DFT results

Within DFT (PBEsol), a perfect crystal of fcc Cu (tensile test along the (553) normal at 0 K with fixed in-plane lattice parameters and no shear, slip prevented by using the smallest cell, tension taken as positive) is found to have a normal stress (at 18% strain) of 23.9 GPa, a normal stress (at 21% strain) of 24.6 GPa, a normal stress (at 24% strain) of 24.8 GPa, a normal stress (at 24.75% strain) of 24.8 GPa, a normal stress (at 25.5% strain) of 24.8 GPa and a normal stress (at 27% strain) of 24.6 GPa. the Σ3 (110) twist grain boundary in bcc Mo (stretched perpendicular to the GB plane at 0 K, in-plane lattice parameters fixed, bicrystal of 39 sites, 2.7 Å minimum width, GBs 15 Å apart, energy cutoff of 450 eV, strain measured from the undoped bicrystal length, tension taken as positive) was studied in DFT (PBEsol), where its normal stress (at 0% strain) equals 0.0 GPa, its normal stress (at 3% strain) equals 11.7 GPa, its normal stress (at 6% strain) equals 21.6 GPa, its normal stress (at 9% strain) equals 29.0 GPa, its normal stress (at 12% strain) equals 34.3 GPa and its normal stress (at 15% strain) equals 38.4 GPa. substitutional Bi at the Σ9 (221)[1-10] symmetric tilt grain boundary of fcc Al (0.48 nm² of GB area per Bi atom, stretched perpendicular to the GB plane at 0 K, in-plane lattice parameters fixed, bicrystal of 80 sites, 5.6 Å minimum width, GBs 14 Å apart, strain measured from the undoped bicrystal length, tension taken as positive) was studied in DFT (r2SCAN), where its normal stress (at 0% strain) equals -2.1 GPa and its normal stress (at 3% strain) equals 1.2 GPa. the fcc gold Σ9 (221)[1-10] symmetric tilt grain boundary (stretched perpendicular to the GB plane at 0 K, in-plane lattice parameters fixed, bicrystal of 76 sites, 5.8 Å minimum width, GBs 13 Å apart, energy cutoff of 450 eV, strain measured from the undoped bicrystal length, tension taken as positive) was studied in DFT (PBEsol), where its normal stress (at 16.5% strain) equals 13.8 GPa and its normal stress (at 17.25% strain) equals 14.0 GPa.